First-principles data

Within rVV10, the Pb(Ti) defect in trigonal titanium palladium telluride (TiPdTe4) [P-3m1] (1 in 4) is found to have a N(E) within ~0.4 eV of EF of 0.507 states/eV per atom.

a (10-10)-oriented MgZn2-type YRu2 surface (9.0 Å film) was studied in PBEsol, where its N(E) within ~0.2 eV of EF equals 1.324 states/eV per atom.

Sc2Bi3SbTe9 [P1] was studied in HSE06+D3(BJ), where its theoretical largest spacing between adjacent energy levels near the Fermi level equals 1.349 eV and its theoretical highest occupied to lowest unoccupied eigenvalue gap equals 1.349 eV.

Within PBEsol, a (11-20) film of magnesium yttrium arsenide (Mg2YAs2) (about 11 Å thick (on the ordered crystal's own axes)) is found to have an electron work function of 3.4 eV.

a (311)-oriented α-dilithium oxide surface (13.8 Å film) was studied in rigid-ion Morse (force field), where its surface energy per unit area equals 1.4 J m⁻².

Within AM05, Ga substituting for Zn (12-fold site) in Hf3Zn3N [Fd-3m] (1 in 12) (remark: doubtful: it includes the strain energy of another functional's geometry) is found to have a substitutional energy of -0.4 eV.

Within PBEsol, monoclinic ordered In0.6Ga0.4Te [C2/m] is found to have a bulk modulus B of 49 GPa.

A (110) slab of tetragonal RuPt8 intermetallic [I4/mmm] (17.6 Å film) was studied in HISS, where its theoretical VBM–CBM gap equals 0.0 eV.

a (0001)-oriented rhombohedral bismuth sulphide surface [R-3c] (9.3 Å film) was studied in vdW-DF3-opt2, where its theoretical VBM–CBM gap equals 1.2 eV. In the lab, bulk Bi2S3 (orthorhombic, Pnma) shows a band gap of 1.3 eV.

a (010)-oriented monoclinic scandium dioxide surface [C2/m] (8.4 Å film) was studied in HSE06, where its valence band maximum below the vacuum level equals 5.5 eV.

The (110) surface of HfZr2Ti2N5 [I4mm] (4.4 Å film) was studied in PBEsol, where its surface energy per unit area equals 1.6 J m⁻².

A (100) film of dicobalt nitride (about 8 Å thick, with Ir for the outermost Co) was studied in PBEsol, where its average nearest-neighbor distance ⟨dNN⟩ equals 1.883 angstrom, its thickness between the outermost atoms equals 7.903 angstrom and its nearest-neighbour distance from a substitution site to the rest of the slab equals 1.996 angstrom.

Within vdW-DF2, a neutral Ge-on-Si antisite (site 1 of 4) in Sn5Ge3Si4 [P3m1] (36-atom cell, from the pure elements) (remark: doubtful: it includes the strain energy of another functional's geometry) is found to have a ΔEf of 0.0 eV.

Within r2SCAN, the neutral Ga(Cu) defect in tetragonal copper manganese gallium selenide (Cu2MnGaSe4) [I-42m] (32-atom cell, from the pure elements) is found to have a ΔEf of -1.2 eV.

A (100) slab of tetragonal cadmium mercury sulfide (CdHg2S3) [I-4m2] (6.2 Å film) was studied in optB88-vdW, where its electron affinity (EA) equals 4.6 eV.

Within r2SCAN+SOC, the (101) surface of RhPd5 [P4/mmm] (8.0 Å film) (remark: doubtful: it includes the strain energy of another functional's geometry) is found to have a surface energy per unit area of 1.9 J m⁻².